## Fe6GeGa in P-6m2
HSE06 results
remark: doubtful
volume: 13.1 Å³ per atom

## hexagonal PdBaO3 in P6_3mc
LDA results
remark: doubtful: it includes the strain energy of another functional's geometry
formation energy: -1.91 eV per atom

## Ag2SnSe3 in Fdd2, neutral Ag vacancy (site 2 of 3), 24-atom cell
HSE06 results
computed widest gap near the Fermi level: 0.523 eV
computed gap between filled and empty levels: 0.000 eV
observed: undoped Ag2SnSe3 (phase not stated): band gap 0.81 eV (293 K, photoelectric gap, photoconductivity)

## monoclinic AlGaPSb(0 1 0) surface in Cm, 4.1 Å film
HSE06 results
ionization potential: 5.81 eV

## orthorhombic Ga3ZnY4(1 0 0) surface in Imm2, 6.0 Å film
r2SCAN+rVV10 results
surface energy: 1.43 J/m²

## monoclinic WMgO4 in C2/c, two-dimensional structure, 1 layer
r2SCAN+rVV10 results
remark: doubtful: it includes the strain energy of another functional's geometry
formation energy: -2.56 eV per atom

## SrFeO6I in P312, neutral O vacancy, 27-atom cell
PBEsol results
remark: not the ground state; doubtful: two programs disagree under PBEsol
net spin moment of the cell: 15 μB
largest spin moment on one atom: 3.840 μB

## NbWO4 in I41md
PET-OMat-S (machine-learned potential) results
remark: doubtful: it relaxed to a cell whose proportions differ from the given one's by over 8%
bulk modulus: 187 GPa

## trigonal Al3Mn8Hf in P3m1, neutral hafnium-on-aluminum antisite (HfAl) (next to 3 Al, 1 Hf and 12 Mn), 36-atom cell
r2SCAN+rVV10 results
remark: doubtful
density of states within about 0.4 eV of the Fermi level: 0.801 states/eV per atom
spin polarisation near the Fermi level: -27.52 %
net spin moment of the cell: 21.86 μB
largest spin moment on one atom: 3.130 μB

## tetragonal FeMoV2 in P4/mmm
PBEsol results
density of states within about 0.4 eV of the Fermi level: 0.869 states/eV per atom

## BaSrHgBi2 in Cmc21
PET-OMat-S+D3(BJ) (machine-learned potential) results
volume: 36.0 Å³ per atom

## cubic MnCrVGe in F-43m, neutral vanadium-on-germanium antisite, 32-atom cell, from the pure elements
r2SCAN+rVV10 results
remark: doubtful: it includes the strain energy of another functional's geometry
formation energy: -0.40 eV

## Ba2In2Bi2P in C2/m, (010) surface, 10.8 Å film
PBEsol results
surface energy: 0.62 J/m²

## Hf2TiNbSi8 in Pm, Zr substituting for Hf (site 1 of 2), 1 in 4
r2SCAN results
lattice constant a: 7.199 Å
lattice constant b: 3.619 Å
lattice constant c: 7.331 Å
mean distance from the doped site to its 10 nearest neighbours: 2.789 Å
change in volume per atom: 0.428 %

## monoclinic Nb2CaO6 in C2/m
r2SCAN results
computed band gap: 4.18 eV

## PtIr2Ti3, (101) thin film, about 11 Å thick ({301} on the underlying tetragonal axes), with Ni for the outermost Ir
vdW-DF2 results
density of states within about 0.2 eV of the Fermi level: 1.097 states/eV per atom